r2SCAN with HSE06's shift gives amorphous SnO2-ZnO (44 mol% ZnO, balance SnO2) (remark: a learned potential made the glass) a n at 633 nm of 2.084.
HSE06 predicts that W replacing Y (W_Y) in amorphous O60Y40 (remark: this method missed its lab check; a learned potential made the glass; only 2 of 5 sites gave a value) has a spread (1σ) across sites of the vertical defect level above Ev for charge +1 to 0 of 0.40 eV.
r2SCAN+rVV10 gives amorphous Sn44In29Zn17W10 oxide (remark: a learned potential made the glass; this method failed its lab check; its conductivities tend to be low) a thermal conductivity at 300 K from Allen-Feldman theory of 0.743 W/(m K) and a thermal diffusivity α at 300 K of 0.303 mm²/s.
r2SCAN+rVV10 gives amorphous La2O3–ZrO2–TiO2 (25 mol% La2O3, 38.7 mol% ZrO2, 36.2 mol% TiO2) (remark: a learned potential made the glass; this method failed its lab check; its conductivities tend to be low) a kAF (T = 600 K) of 0.982 W/(m K).